Simulation summary

orthorhombic Cs5P2I2 in Cmce / r2SCAN+rVV10 (remark: the magnetic order is undecided) / net magnetic moment μ 0.11 μ_B/atom
orthorhombic PaAl4 in Imma / DFT-r2SCAN / E_f -0.23 eV/atom
Li2Mn5Si5O16 in P1 / r2SCAN+U (remark: the magnetic order is undecided) / net magnetic moment μ 0.18 μ_B/atom
hexagonal Ba3AlN3 in P6_3/m / DFT-HSE06 / computed smallest valence-to-conduction band separation at the same k-point 1.20 eV / computed band gap with SOC 1.11 eV
VRu4Si3 in Im-3m / DFT-r2SCAN (remark: the magnetic order is undecided) / largest atom-resolved magnetic moment 1.00 μB / μ0M 0.12 T / magnitude of the spin polarization at the Fermi level 100 % / energy of the lowest non-ferromagnetic order relative to the ferromagnetic state 1 meV per magnetic atom
Gd6FeBi2 in P-62m / DFT-r2SCAN / elongation ratio of the Wulff shape 1.15 / ECS flatness 1 / fractional area of the dominant set of symmetry-equivalent faces on the Wulff polyhedron 42 % / weighted surface energy γ̄ (Wulff shape) 0.91 J m-2 / formation energy ΔEf for a 5 nm crystallite -0.346 eV/atom / Wulff crystal sphericity 0.96
Hf2ZrN4 in Pnma, (100) surface / DFT-r2SCAN / specific surface energy 1.65 J m-2
monoclinic LiBa2ReN4 in P2_1/m / DD-r2SCANH with spin-orbit coupling / minimum direct energy gap less the fundamental gap with the dielectric-dependent hybrid DD-r²SCANH 0.00 eV
monoclinic ordered CuAlTe1.5S0.5 in C2 / DFT-r2SCAN / cell volume per atom 24.9 A^3/atom
orthorhombic Y2TiO5 in Pnma, (110)-oriented surface / DFT-r2SCAN / specific surface energy 1.07 J m-2
monoclinic Ag2HgGeSe2S2 in C2 / HSE06+D3 / computed band gap Eg 1.04 eV
chalcopyrite MgSnAs2 / derived from HSE06, and from the study of doping limits (r2SCAN, against HSE06's band edges) / Fermi energy range ΔEF between the two doping limits 1.20 eV
rhombohedral MnZrO3 in R3c / DFT-HSE06 / computed band gap Eg 4.63 eV
MnFeAl in P4/nmm, (102) surface / DFT-r2SCAN / specific surface energy 1.83 J m-2
cubic Zr16PtAs15 in Im-3m / DFT-r2SCAN / E_f -1.26 eV/atom
Ba4Ce2O7 in Cmce / DFT-r2SCAN / bulk modulus 53 GPa
tetragonal BeAl2SiN4 in I-42m, (110)-oriented surface / r2SCAN+rVV10 / specific surface energy 2.77 J m-2
orthorhombic Ta2PdSe5 in Cmcm / r2SCAN+rVV10 / computed band gap Eg 0.00 eV
Er4Pd3Cu in Im-3m, (211) surface / DFT-r2SCAN / vacuum work function 3.20 eV
tetragonal TmMg2Sn in P4/mmm / r2SCAN+rVV10 / elongation ratio of the Wulff shape 1 / ECS flatness 1.208 / fractional area of the dominant set of symmetry-equivalent faces on the Wulff polyhedron 23 % / weighted surface energy γ̄ (Wulff shape) 1.19 J m-2 / formation energy ΔEf for a 5 nm crystallite -0.233 eV/atom / Wulff crystal sphericity 0.96
GaSb2Te in P4/mmm, (110) surface / r2SCAN+rVV10 / specific surface energy 0.41 J m-2
tetragonal MnNi2 in P4/mmm / DFT-r2SCAN / rigidity modulus 97 GPa / Young's modulus (Y) 246 GPa
rhombohedral SrGa2Sb2 in R-3m / DFT-r2SCAN / bulk modulus 46 GPa
triclinic NaNd(SeO4)2 in P-1 / DFT-r2SCAN (remark: 4f moments left out) / net magnetic moment μ 0.00 μ_B/atom